Calculated properties

At the optB88-vdW on rev-vdW-DF2 geometries level, an ordered monolayer of the thiol C12H26S (R-SH → RS* + H*, R = dodecyl, H* on a surface anion) on alpha-phase Al2O3 with a clean exposed (1-102) plane (2.74 molecules per nm², 2 per cell) (remark: this kind of calculation missed its lab check; such changes were mostly too negative) shows a change in work function on coating (the step in the vacuum level, with no band bending) of 0.17 eV. According to harmonic transition-state theory on r²SCAN+rVV10//rev-vdW-DF2, the reaction Rh(EtCp)(chd)* + O* → Rh(cyclo[CH2CHCHCHCHCH])(EtCp)* + OH* on Rh(111) (chd: 1,3-cyclohexadiene) (remark: the same calculation in rev-vdW-DF2 missed its lab check on barriers; an adsorbate's ring lies on the surface, and has nearly left its metal; the slab's lower magnetic state isn't used) has a log10 of the backward rate constant in s⁻¹ (300 °C, per site at unit coverages) of -16.8. According to rev-vdW-DF2, the band of the antisymmetric Mo-N stretch of N bonded to two C and two Mo (mixed with the skeletal bend at N bonded to two C and two Mo; one mode per cell) at the reacting site before the step NMe2* + H* → HNMe2 (earlier: HNMe2 dissociates at a bond to H) on uncovered (110) face of molybdenum (1.1 nm² cell) has a mean length of the stretching bonds of 2.200 Å. At the HSE06 level, a C vacancy near the SiO2 interface on both polar faces of 4H-SiC (model 3) (0.7 Å into the 4H-SiC from interface 2, the C face, (000-1), of 4H-SiC against SiO2, at a site bonded to 4 Si) (remark: one site in one model; one charge is only metastable; the defect moves or rebonds away from this site; includes a wider rearrangement of the stack; this method missed its lab check) shows a transition level above valence band of 4H-SiC (+1/0) of -0.74 eV, a transition level below conduction band of 4H-SiC (+1/0) of 3.87 eV, a transition level above valence band of amorphous SiO2 (+1/0) of 1.91 eV, a transition level below conduction band of amorphous SiO2 (+1/0) of 5.56 eV, a transition level above valence band of 4H-SiC (0/-1) of 5.33 eV and a transition level below conduction band of 4H-SiC (0/-1) of -2.19 eV. According to r²SCAN+rVV10//rev-vdW-DF2, the reaction SiBr3I* → SiBr3* + I* on Si-terminated Mo5Si3(110) (remark: not checked against measurements) has a reaction energy (each species adsorbed separately) of -1.81 eV. According to PBEsol ΔSCF on r²SCAN geometries, S on O's site next to Ti on Hf's site in monoclinic HfO2 in P21/c (charge 0, on the O site with 4 Hf at 2.14 to 2.25 Å, atom: S with 1 Ti at 2.29 Å, 3 Hf at 2.48 to 2.49 Å and 6 O at 2.72 to 2.93 Å, part of the defect) (remark: such values missed their lab check, which had only other elements) has a core-level S 2p binding-energy shift (relative to S on O's site at charge 0) of 0.31 eV. According to G0W0 from r²SCAN + r²SCAN relaxation energies, Pt_i in GaP (remark: a lower state may be missing; spin-orbit coupling matters here, and is left out; less sure for a partly filled d or f shell; a charge may not be stable; not converged with the cell's size; not checked against measurements) has a transition level above valence band (+2/+1) of 0.13 eV. At the PBEsol level, the band of the Ge-Si stretch of SiH3 bonded to Ge (one mode per cell) at the reacting site after the step SiH3Cl(g) → SiH3* + Cl* (at the two atoms of one dimer (bare Ge and bare Ge)) on otherwise H-passivated Si(001)-(2×1) surface (2.4 nm² cell) (remark: not checked against measurements; the product may have lower forms) shows an infrared intensity (per cell, field normal to the surface) of 0.1 km/mol.